First-principles data

Formula  Symmetry  Method  Result
W3TaSi2C6  P3m1  HSE  volume per atom 12.1 Å^3/atom
Nb2SnSSe5  P3m1  HSE06+D3(BJ)  theoretical band gap Eg 0.00 eV